Simulation summary

crystal, symmetry, system, theory, result
Nd6IrO12, R-3, -, r²SCAN, maximum atomic-sphere spin moment excluding 4f moments 1.23 μ_B
IrAsSe, Pca2_1, 193Ir Mössbauer spectrum, r²SCAN, isomer shift (IS) at the Ir site relative to Ir metal -0.46 mm/s